Y3AlAs4 [R3m] | HSE06 hybrid DFT | computed E_g (direct): 1.908 eV